Computed values

Within harmonic transition-state theory on RPBE//rev-vdW-DF2, the reaction HCOOH* → COOH* + H* on Ru(10-15) precovered with 8.9 CO per nm² (1.35 nm² cell) (remark: the barrier may be too high, as the path starts above the reactants' lowest state; the layer rearranges into a higher form than its reference, and a lower one may exist; the search may have missed a lower arrangement of the layer; any barrier to entering the layer is left out) is found to have a log10 of the reactive sticking coefficient at 300 °C, neglecting site blocking by the layer of -12.6.

Within harmonic transition-state theory on rev-vdW-DF2, the dissociation of adsorbed Si$_{2}$H$_{6}$ into SiH$_{3}$SiH$_{2}$* and H* on Rh(211) bearing 1.7 hexafluoroacetylacetonate per nm² (1.78 nm² cell, hfac: hexafluoroacetylacetonate) (remark: this method missed its lab check on clean surfaces' barriers; the layer has a lower arrangement that the search missed; the search may have missed a lower arrangement of the layer; the saddle is mainly another motion than the bond's breaking) is found to have a log10 of the reactive sticking coefficient at 300 °C, neglecting site blocking by the layer of -2.8.

the reaction Mo(C6H6)2* → Mo(cyclo[CCHCHCHCHCH])(C6H6)* + H* on Si-terminated tetragonal MoSi2(112) precovered with 6.1 Cl per nm² (1.65 nm² surface supercell) was studied in harmonic transition-state theory on optB88-vdW//rev-vdW-DF2 (remark: the same calculation in rev-vdW-DF2 missed its lab check on clean surfaces' barriers; the surface itself rearranges; the layer rearranges into a higher form than its reference, and a lower one may exist; the search may have missed a lower arrangement of the layer; may include a further rebuilding of the surface; any barrier to entering the layer is left out; only an estimate, as no saddle converged; may be too fast, as any rise to the separated fragments isn't counted), where its log10 of the reactive sticking coefficient at 300 °C, neglecting site blocking by the layer equals -3.5.

the dissociation of adsorbed HCOOH into adsorbed CHOH and O on Br-precovered Mo(321) (6.3 Br atoms per nm²) (1.11 nm² surface supercell) was studied in harmonic transition-state theory on rev-vdW-DF2 (remark: this method missed its lab check on clean surfaces' barriers; any barrier to entering the layer is left out), where its log10 of the reactive sticking coefficient at 300 °C, neglecting site blocking by the layer equals -0.2.

Within harmonic transition-state theory on optB88-vdW//rev-vdW-DF2, the reaction Al(C2H5)3* → Al(C2H5)2* + C2H5* on Al/Rh-terminated RhAl(110) precovered with 3.0 PF3 per nm² (1.01 nm² cell) (remark: the same calculation in rev-vdW-DF2 missed its lab check on clean surfaces' barriers; the layer rearranges into a higher form than its reference, and a lower one may exist; may be too fast, as any rise to the separated fragments isn't counted) is found to have a log10 of the reactive sticking coefficient at 300 °C, neglecting site blocking by the layer of -0.6.

the reaction H2O2* → OOH* + H* on Ir(111) precovered with 2.5 Me-amd per nm² (1.61 nm² cell, Me-amd: N,N'-dimethylacetamidinate) was studied in harmonic transition-state theory on optB88-vdW//rev-vdW-DF2 (remark: the same calculation in rev-vdW-DF2 missed its lab check on clean surfaces' barriers; any barrier to entering the layer is left out), where its log10 of the reactive sticking coefficient at 300 °C, neglecting site blocking by the layer equals 0.0.

Within harmonic transition-state theory on r2SCAN+rVV10//rev-vdW-DF2, the surface reaction SiH$_{3}$N(CH$_{3}$)$_{2}$* → SiH$_{2}$N(CH$_{3}$)$_{2}$* + H* on NiSi (111), Ni/Si-terminated, carrying 1.9 Cp per nm² beforehand (1.54 nm² surface supercell) (remark: the same calculation in rev-vdW-DF2 missed its lab check on clean surfaces' barriers; the saddle has no imaginary mode on a rigid slab; any barrier to entering the layer is left out; the saddle is mainly another motion than the bond's breaking; may be too fast, as any rise to the separated fragments isn't counted) is found to have a log10 of the reactive sticking coefficient at 300 °C, neglecting site blocking by the layer of -0.2.

SiH$_{4}$* → SiH$_{3}$* + H* on Si-terminated C54-TiSi$_{2}$(111) with preadsorbed N(CH$_{3}$)$_{2}$ at 3.7 nm⁻² (1.36 nm² surface supercell) was studied in harmonic transition-state theory on optB88-vdW//rev-vdW-DF2 (remark: the same calculation in rev-vdW-DF2 missed its lab check on clean surfaces' barriers; the barrier may be far too high, as the top wasn't joined to the reactant; any barrier to entering the layer is left out; no saddle, as the path falls straight to the products), where its log10 of the reactive sticking coefficient at 300 °C, neglecting site blocking by the layer equals -6.1.

Within harmonic transition-state theory on optB88-vdW//rev-vdW-DF2, the dissociation of TaCl$_{5}$* into TaCl$_{4}$* and Cl* on the Si-terminated TaSi$_{2}$(10-12) surface precovered with 11.8 Si atoms/nm² (1.53 nm² surface supercell) (remark: the same calculation in rev-vdW-DF2 missed its lab check on clean surfaces' barriers; may be too fast, as any rise to the separated fragments isn't counted) is found to have a log₁₀ of the surface reaction probability per collision from the gas phase at 300 °C of 0.0.

the reaction AlCl3* → AlCl2* + Cl* on Al/Sc-terminated Al3Sc(111) precovered with 2.5 (MeCp) per nm² (2.03 nm² surface supercell) was studied in harmonic transition-state theory on optB88-vdW//rev-vdW-DF2 (remark: the same calculation in rev-vdW-DF2 missed its lab check on clean surfaces' barriers; the saddle has no imaginary mode on a rigid slab; the surface itself rearranges; the layer rearranges into a higher form than its reference, and a lower one may exist; may include a further rebuilding of the surface; may be too fast, as any rise to the separated fragments isn't counted), where its log10 of the reactive sticking coefficient at 300 °C, neglecting site blocking by the layer equals 0.0.

Within harmonic transition-state theory on RPBE//rev-vdW-DF2, the reaction Si$_{2}$Cl$_{6}$* → SiCl$_{2}$SiCl$_{3}$* + Cl* on Si-terminated NiSi$_{2}$(111) precovered with 7.8 Cl per nm² (1.15 nm² surface supercell) (remark: the surface itself rearranges; the layer rearranges into a higher form than its reference, and a lower one may exist; the saddle is mainly another motion than the bond's breaking; may be too fast, as any rise to the separated fragments isn't counted) is found to have a log10 of the reactive sticking coefficient at 300 °C, neglecting site blocking by the layer of -46.5.

the SiF$_{3}$N(CH$_{3}$)$_{2}$* → N(CH$_{3}$)$_{2}$* + SiF$_{3}$* reaction on nickel-terminated δ-Ni$_{2}$Si(100) (axes b < a < c) was studied in harmonic transition-state theory on r2SCAN+rVV10//rev-vdW-DF2 (remark: the same calculation in rev-vdW-DF2 missed its lab check on barriers; DFT didn't follow the whole path), where its log₁₀ of the surface reaction probability per collision from the gas phase at 300 °C equals -2.2.

Within harmonic transition-state theory on RPBE//rev-vdW-DF2, SiH$_{2}$Cl$_{2}$* → SiH$_{2}$Cl* + Cl* on the Si-terminated MnP-type RhSi(011) surface (b < a < c setting) with 12.6 Si nm⁻² preadsorbed (1.58 nm² surface supercell) (remark: the search may have missed a lower arrangement of the layer) is found to have a log₁₀ of the surface reaction probability per collision from the gas phase at 300 °C of -12.5.

SiHCl$_{3}$* → SiHCl$_{2}$* + Cl* on the Si-terminated Mo$_{3}$Si(110) surface with 3.0 CO/nm² preadsorbed (1.35 nm² surface supercell) was studied in harmonic transition-state theory on RPBE//rev-vdW-DF2 (remark: any barrier to entering the layer is left out; DFT didn't follow the whole path), where its log10 of the reactive sticking coefficient at 300 °C, neglecting site blocking by the layer equals -8.7.

Within harmonic transition-state theory on optB88-vdW//rev-vdW-DF2, the reaction SiH2Cl2* → SiH2Cl* + Cl* on Si-terminated tetragonal WSi2(112) precovered with 12.9 O per nm² (1.24 nm² cell) (remark: the same calculation in rev-vdW-DF2 missed its lab check on clean surfaces' barriers; the barrier may be too high, as the path starts above the reactants' lowest state; the surface itself rearranges; the layer rearranges into a higher form than its reference, and a lower one may exist; may include a further rebuilding of the surface) is found to have a log10 of the reactive sticking coefficient at 300 °C, neglecting site blocking by the layer of -22.6.

the surface reaction Si$_{2}$Cl$_{6}$* → SiCl$_{2}$SiCl$_{3}$* + Cl* on CoSi (100), Co/Si-terminated, carrying 1.9 Cp per nm² beforehand (1.56 nm² surface supercell) was studied in harmonic transition-state theory on RPBE//rev-vdW-DF2 (remark: may be too fast, as any rise to the separated fragments isn't counted), where its log10 of the reactive sticking coefficient at 300 °C, neglecting site blocking by the layer equals -7.0.